Calculations on Mn$_{6}$ZnSn (Pm) (2 GPa) with r²SCAN yield a mean atomic volume of 15.3 Å³/atom.
Calculations on Mo$_{2}$WGe$_{2}$ (P4/mbm) with r²SCAN yield a calculated energy band gap of 0.00 eV.
With r2SCAN+rVV10, we obtain for InSc3N3Sb (P3m1) an E$_{form}$ of -1.31 eV atom⁻¹.
With HSE06, we obtain for Cs$_{2}$TeO$_{2}$F$_{4}$ (I4/mmm) a mean atomic volume of 22.4 Å³/atom.
With r²SCAN, we obtain for W$_{3}$MoO$_{12}$ (I4mm) a mean atomic volume of 14.0 Å³/atom.
Calculations on C$_{12}$H$_{10}$Cl$_{2}$ZnN$_{2}$O$_{4}$ (P$\bar{1}$) ([100] axis strained uniaxially by -3%) with LDA yield a calculated min. direct gap of 2.350 eV.
Calculations on Ag3AsO3 (R3c) (+1.5% biaxial strain in the (0001) plane, other dimensions held) with MACE-MPA-0+D3(BJ) (machine-learned potential) yield an E$_{strain}$ of 3.044 meV atom⁻¹ and a mean in-plane stress σ$_{∥}$ (positive = tensile) of 2.164 GPa.
With r2SCAN+D3(BJ), we obtain for C$_{10}$H$_{10}$Cl$_{2}$HgN$_{6}$O$_{2}$ (P$\bar{1}$) (remark: doubtful) a direction-averaged hole mass m$_{h}$ (harmonic mean) of 1.917 mₑ.